DFT results

Task: estimate the r²SCAN+D3(BJ)-ATM result for cadmium mercury zinc telluride (Cd2Hg2ZnTe5) in I-4m2, #119.
Answer: calculated lowest direct band-gap energy E_dir 0.435 eV